According to PBEsol ΔSCF on r2SCAN+rVV10 geometries, a surface O atom (bonded to H and Si, and to Hf of the adsorbate; donating an H bond to O; 0.1 Å above the adsorbate-free surface's top heavy atom) beside the adsorbed product of the step O-Hf(NEtMe)3* + glycol → O-Hf(NEtMe)2(OCH2CH2OH)* + HNEtMe (earlier: Hf(NEtMe)4 binds at O-H and loses NEtMe as HNEtMe) on α-cristobalite SiO2(101) with 4.9 single silanols per nm² (coverage 0.61 per nm²) (remark: its lab check passed, but had no case like this; the product may have lower forms) has a BE(O 1s) relative to E$_{vac}$ of the surface prior to adsorption (single-line experimental calibration) of 538.58 eV and a binding energy offset of the oxygen 1s photoemission peak from the substrate's own peak of 0.64 eV.